DFT results

Au3GeS4 (I-42m) by MACE-MPA-0 (machine-learned potential) → formation enthalpy -0.02 eV per atom
GaAsO3 (R3m) by DFT (PBEsol) → formation enthalpy -1.51 eV per atom
MgCd3STe3 (Pm) by DFT (PBEsol) → formation enthalpy -0.54 eV per atom
Au3AgPd6Sb2 (Cm) by DFT (r2SCAN) (remark: doubtful: it relaxed to a cell whose proportions differ from the given one's by over 8%) → formation enthalpy -0.24 eV per atom